First-principles data

C4H8N10O8 (P-1), at 3 gigapascals | rVV10 | hole effective mass (harmonic mean over directions) 3.147 m_e
Ga2 Ir4 Mo1 W1 (P4/mmm) | PBEsol+DMFT | maximum PM-phase persistent d-shell moment 0.133 Bohr magnetons | largest instantaneous d-shell moment m_inst 1.755 Bohr magnetons | mass enhancement m*/m 1.057